## InSn₃ (P6₃/mmc, hexagonal), (0001)-oriented surface, thickness t = 5.5 Å
PBEsol results
calculated band gap: 0.00 eV

## SnGeSe4 (C2/c), sheet, 2 layers
HSE12 results
calculated band gap: 1.19 eV